With ωB97M-V//PBE0-D3(BJ), we obtain for the gas-phase reaction MoOBr4 + SiH4 → Mo(O)HBr3 + SiH3Br (remark: not checked against measurements) an activation enthalpy at 298 K (one step, from separated reactants) of 82.6 kJ/mol, a Gibbs energy of activation at 298 K and 1 bar (one step, from separated reactants) of 125 kJ/mol, a Gibbs energy of activation at 500 K and 1 bar (one step, from separated reactants) of 154 kJ/mol and a Gibbs energy of activation at 700 K and 1 bar (one step, from separated reactants) of 184 kJ/mol.
Calculations on the gas-phase reaction Mo(OtBu)6 + H2O → Mo(OH)(OtBu)5 + tBuOH with ωB97M(2)//PBE0-D3(BJ) (remark: not checked against measurements; the barrier from the reactants' complex may be much higher) yield an activation enthalpy at 298 K (one step, from separated reactants) of 148.3 kJ/mol.
With ωB97M(2)//ωB97M-V, we obtain for the gas-phase reaction MoHBr3 → MoBr2 + HBr (remark: not checked against measurements; the products need a change of spin) an activation enthalpy at 298 K (one step) of 258.1 kJ/mol.
Calculations on the gas-phase reaction Ir(MeCp)(cod) + NH3 → Ir(NH2)(cod) + MeCpH (cod: 1,5-cyclooctadiene) with ωB97M(2)//ωB97M-V (remark: not checked against measurements; the saddle lies below the separated products; the barrier from the reactants' complex may be much higher) yield an activation enthalpy at 298 K (one step, from separated reactants) of 148.5 kJ/mol.
With RPBE//PBE0-D3(BJ), we obtain for the gas-phase reaction Al(CH3CH(CH3)O)(N(CH3)2)2 → AlH(CH3CH(CH3)O)(N(CH3)2) + CH3NCH2 (remark: the same calculation in ωB97M-V missed its lab check on main-group barriers) an activation enthalpy at 298 K (one step) of 152.4 kJ/mol.
Calculations on the gas-phase reaction Hf(CH3)2Cp2 + cyclo[OSiH2OSiH2] → Hf(OSiH2OSiH2CH3)(CH3)Cp2 (second reactant: a molecular model of a siloxane ring of two Si; surface modeled: silica) with r2SCAN-D4//ωB97X-D3(BJ) (remark: not checked against measurements) yield an activation enthalpy at 298 K (from separated reactants, singlet path) of 8.8 kJ/mol.
Calculations on the gas-phase reaction SiH4 + NH3 → SiH3(NH2) + H2 with ωB97M(2)//PBE0-D3(BJ) (remark: not checked against measurements; the barrier from the reactants' complex may be much higher) yield an activation enthalpy at 298 K (one step, from separated reactants) of 179.0 kJ/mol.
With r2SCAN-D4//PBE0-D3(BJ), we obtain for the gas-phase reaction Si(nPr)Cl3 + HF → Si(nPr)FCl2 + HCl (remark: not checked against measurements; the barrier from the reactants' complex may be much higher) an activation enthalpy at 298 K (one step, from separated reactants) of 100.7 kJ/mol.